AlGaAs2O8 (I-4m2) by DFT (PBEsol) (remark: doubtful: the cell and its end members may not have kept one structure) => mixing enthalpy with respect to I41/amd GaAsO4 and I41/amd AlAsO4 1.689 meV per atom